hafnium oxide (HfO₂), O knock-on, monoclinic baddeleyite structure, axes a < b < c, β = 99°, bonded to 4 Hf, 192-atom cell at 0 K, kicked along [1 0.58 -0.25], 31° from pointing at a bonded neighbour, on a line that passes 1.0 Å from the O atom 2.8 Å ahead, one trajectory after a recoil of 35.7 eV
functional: r2SCAN molecular dynamics
PKA displacement magnitude Δr(t = 313.05 fs): 2.64 Å
PKA displacement magnitude Δr(t = 470.54 fs): 3.32 Å

InGaAs2, recoiling In atom, CuAu-ordered zinc blende structure, bonded to 4 As, 144-atom cell at 0 K, kicked along [0.59 -0.24 1], 47° from pointing at a bonded neighbour, on a line that passes 1.1 Å from the As atom 4.7 Å ahead, one trajectory after a recoil of 13.1 eV
functional: r2SCAN molecular dynamics
PKA displacement magnitude Δr(t = 76.1 fs): 2.76 Å
PKA displacement magnitude Δr(t = 111.08 fs): 3.19 Å
PKA displacement magnitude Δr(t = 169.88 fs): 3.60 Å
PKA displacement magnitude Δr(t = 252.38 fs): 4.02 Å
PKA displacement magnitude Δr(t = 376.92 fs): 4.17 Å
PKA displacement magnitude Δr(t = 556.92 fs): 4.37 Å

gallium antimonide (GaSb) (F-43m, #216), Sb knock-on, bonded to 4 Ga, 144-atom cell at 0 K, kicked about 3° off [100], 52° from pointing at a bonded neighbour, on a line that passes 2.0 Å from the Ga atom 4.7 Å ahead, one trajectory after a recoil of 13.1 eV
functional: r2SCAN molecular dynamics
PKA displacement magnitude Δr(t = 7.68 fs): 0.35 Å
PKA displacement magnitude Δr(t = 10.2 fs): 0.46 Å
PKA displacement magnitude Δr(t = 15.39 fs): 0.68 Å
PKA displacement magnitude Δr(t = 23.66 fs): 1.01 Å
PKA displacement magnitude Δr(t = 35.94 fs): 1.46 Å
PKA displacement magnitude Δr(t = 53.35 fs): 2.01 Å

SiC (P6₃mc, #186), C knock-on, 4H polytype, on one of the polytype's inequivalent sites, bonded to 4 Si, 192-atom cell at 0 K, kicked along [0.01 0.04 -0.05 1], 69° from pointing at a bonded neighbour, on a line that passes 0.1 Å from the Si atom 3.1 Å ahead, one trajectory after a recoil of 67.5 eV
functional: r2SCAN molecular dynamics
PKA displacement magnitude Δr(t = 24.01 fs): 0.70 Å
PKA displacement magnitude Δr(t = 35.81 fs): 0.90 Å
PKA displacement magnitude Δr(t = 53.39 fs): 1.79 Å
PKA displacement magnitude Δr(t = 80.73 fs): 1.61 Å
PKA displacement magnitude Δr(t = 121 fs): 1.10 Å
PKA displacement magnitude Δr(t = 181.81 fs): 0.21 Å

Si₂N₂O, N knock-on, sinoite structure, axes c < b < a, bonded to 3 Si, 200-atom cell at 0 K, kicked along [-0.82 0.89 1], 38° from pointing at a bonded neighbour, on a line that passes 1.0 Å from the O atom 2.5 Å ahead, one trajectory after a recoil of 20.6 eV
functional: r2SCAN molecular dynamics
PKA displacement magnitude Δr(t = 2.67 fs): 0.44 Å
PKA displacement magnitude Δr(t = 4.02 fs): 0.63 Å
PKA displacement magnitude Δr(t = 5.46 fs): 0.81 Å
PKA displacement magnitude Δr(t = 7.96 fs): 1.06 Å
PKA displacement magnitude Δr(t = 11.8 fs): 1.41 Å
PKA displacement magnitude Δr(t = 17.15 fs): 1.79 Å